Task: estimate the r2SCAN result for Co$_{4}$MnS$_{8}$ [No. 216].
Answer: incompressibility 81 GPa

Q: What does r2SCAN give for YVB$_{4}$ [No. 55]?
A: The crystal density is 5.07 g/cm³, the energy relative to the most stable decomposition products is -19 meV per atom, the cohesive energy is 6.34 eV per atom and the electronic DOS g(E$_{F}$) is 0.18 per eV per atom.

Q: What does r2SCAN give for Sr$_{3}$GeN$_{3}$(3$\bar{2}$$\bar{1}$2) [No. 148]?
A: The E$_{surf}$ is 0.68 J/m2.

Q: What does r²SCAN, of the electrons alone, at long wavelengths give for Cd2ZnS3 [Imm2]?
A: The birefringence Δn is 0.015 and the refraction index is 2.346.

Task: estimate the r2SCAN result for the (0001) surface of LiSbTeO6 [P-31c].
Answer: E$_{surf}$ 0.21 J/m2

Task: estimate the r2SCAN result for La$_{2}$Y$_{2}$Rh$_{3}$ [No. 12].
Answer: crystal density 7.34 g/cm³, energy relative to the most stable decomposition products 79 meV per atom, cohesive energy 5.32 eV per atom and electronic DOS g(E$_{F}$) 0.62 per eV per atom

Q: What does r2SCAN give for Sr$_{2}$GeO$_{4}$ [No. 14]?
A: The κ$_{L}$ along a at 300 K (BTE, r2SCAN) is 1.76 W/mK, the lattice thermal conductivity along the b axis at 300 K (BTE, r2SCAN) is 2.48 W/mK, the lattice contribution to the c-axis thermal conductivity at 300 K from Boltzmann transport theory at the r2SCAN level is 1.80 W/mK, the phonon mean free path at 50% cumulative lattice thermal conductivity at 300 K (BTE, r2SCAN) is 14.5 nm, the mean κ$_{lat}$ at 300 K with no phonon–isotope scattering (r2SCAN phonon BTE) is 2.00 W/mK and the 4-phonon to total scattering rate ratio for heat-carrying modes (phonon BTE, r2SCAN, 300 K) is 10.3 %.

Q: What does r²SCAN, without spin-orbit coupling, over all directions give for SrBi2O6 [P-31m]?
A: The effective mass of electrons is 0.44 m₀.

Task: estimate the r²SCAN+rVV10 result for the (10$\bar{1}$4) facet of smithsonite (ZnCO$_{3}$) [No. 167].
Answer: ionization potential (IP) 7.00 eV

Task: estimate the r2SCAN result for KBaBO$_{3}$ [No. 12].
Answer: net magnetization 0.00 μ_B/atom

Q: What does r2SCAN give for MgZn2-type KNa$_{2}$?
A: The λ⟨ω²⟩ (r2SCAN, with any SOC correction) is 20 meV² and the logarithmic average phonon frequency ω$_{log}$ in r2SCAN, including any spin-orbit correction is 9.0 meV.

Q: What does HSE06 give for delafossite LuAgO$_{2}$?
A: The calculated smallest direct band-gap energy E$_{g}$,dir is 4.37 eV.

Q: What does r²SCAN+U give for Mg$_{30}$FeVO$_{32}$ [No. 123]?
A: The cell volume per atom is 9.4 Å³ per atom.

Q: What does r²SCAN+DMFT at 600 K with a fixed double counting, paramagnetic, with an assumed rate for phonons give for Fe$_{3}$Zn$_{10}$ [No. 42]?
A: The ρ(T = 600 K) calculated within DMFT is 193 μΩ cm.

Q: What does Boltzmann equation in PET-MAD, on a structure that the potential relaxed and DFT didn't give for InAlSb2 [P-4m2] (temperature: 300)?
A: The κ$_{C}$/(κ$_{P}$ + κ$_{C}$) at 300 K (phonon BTE, ML potential) is 0.24 %, the relative contribution of four-phonon processes to the scattering of heat-carrying modes at 300 K, from the Boltzmann transport equation with a machine-learned potential is 20.7 %, the MFP below which phonons contribute 50% of κ$_{lat}$ at 300 K (ML potential, BTE) is 294.6 nm, the lattice thermal conductivity along the a axis at 300 K from the Boltzmann transport equation with a machine learning interatomic potential is 14.40 W/mK, the κ$_{L}$ along b at 300 K (BTE, MLIP) is 14.40 W/mK and the MLIP-based BTE lattice thermal conductivity along c at 300 K is 12.44 W/mK.

Task: estimate the strained cells' stresses (r²SCAN+rVV10) result for In4S3 [Pnnm].
Answer: longitudinal modulus M passed to AMSET 63 GPa

Q: What does r²SCAN, from the Fermi surface give for CsPd$_{4}$Sb$_{12}$ [No. 204]?
A: The ⟨ħω_p⟩ is 3.71 eV.

Q: What does HSE06 with spin-orbit coupling give for MgHg3Se4 [I-42m]?
A: The calculated energy gap is 0.66 eV.

Task: estimate the an optimally tuned hybrid (PBE-based) result for Sr(N$_{3}$)$_{2}$ [No. 70].
Answer: tuned short-range Fock exchange fraction α 41.5 % and second central moment of the Wannier function used in the tuning procedure 2.45 Å²

Q: What does r2SCAN give for CaCd$_{4}$O$_{5}$ [No. 87]?
A: The net magnetization is 0.00 μ_B/atom.

Task: estimate the Boltzmann equation in r²SCAN result for Ca$_{2}$AlCrO$_{5}$ [No. 46].
Answer: coherence fraction κ$_{C}$/(κ$_{P}$ + κ$_{C}$) at 300 K from r2SCAN BTE calculations 12.63 % and r2SCAN average phonon linewidth-to-frequency ratio at 300 K 2.0 %

Q: What does PBEsol give for the (130) surface of Ba3Au2Sn3 [Cmcm]?
A: The E$_{surf}$ is 0.55 J/m2.

Task: estimate the r2SCAN result for Ca$_{3}$La$_{2}$Ge$_{3}$O$_{12}$ [No. 230].
Answer: cell volume per atom 14.1 Å³ per atom

Q: What does a fit to the RPA's screening (on r²SCAN's bands) give for AlGeTe [R-3m]?
A: The range-separation parameter is 1.13 Å⁻¹.